Calculated properties

- single Sb atom adsorbed on graphene: r2SCAN+rVV10 adatom–C bond length (shortest) at the most stable site 3.69 Å, had at the global-minimum site (zero at the clean surface's outermost atom) 3.59 Å, Bader charge in the most favourable adsorption site 0.02 e, adatom local spin magnetic moment, magnitude, by Hirshfeld analysis at the energetically most favourable site 2.86 μ_B
- α-Al2O3 (space group R-3c), Ga on Al's site next to interstitial H, net spin 1 μB at charge -2 and 0 μB at charge -3, in a metastable form at charge -2: HISS (remark: it has rearranged away from the named sites; the pair isn't bound at some charges; such barriers missed their lab check, and real ones can be far lower) classical barrier to electron trapping by the defect in charge state -2, from configuration-coordinate curves 0.03 eV, Marcus barrier height for electron trapping at the defect with charge -2 0.03 eV
- reaction RuCp2* → Ru(cyclo[CCHCHCHCH])(Cp)* + H* on Ru(10-15) precovered with 1.8 (Cp) per nm², in-plane cell area 1.69 nm²: optB88-vdW//rev-vdW-DF2 (remark: the same calculation in rev-vdW-DF2 missed its lab check on clean surfaces' barriers; an adsorbate's ring lies on the surface, and has nearly left its metal) activation energy from the adsorbed reactant 0.41 eV
- amorphous phase of In-Ga-Zn-O with 2:1:1 cation stoichiometry, O atom (bonded to 3 In; 3.45 Å from the defect) at interstitial H (charge +1; as a hydroxyl; nearest metals Zn at 2.6 Å, In at 2.7 Å, In at 3.0 Å, In at 3.0 Å and In at 3.0 Å): DFT-r2SCAN (remark: such values missed their lab check; a learned potential made the glass; includes a lasting rearrangement of the glass) ¹⁷O quadrupole coupling C_Q (eQV_zz/h) 4.94 MHz, asymmetry parameter η of the electric field gradient tensor 0.62